First-principles data

MoCr<sub>4</sub>Mg (F-43m, no. 216) was studied in PET-OMat-S (machine-learned potential), where its Hill shear modulus equals 88.46 GPa, its VRH Young's modulus equals 229.4 GPa, its elastic modulus C<sub>11</sub> equals 290.9 GPa, its elastic modulus C<sub>12</sub> equals 136.4 GPa, its elastic modulus C<sub>44</sub> equals 96.84 GPa and its ν<sub>H</sub> equals 0.297.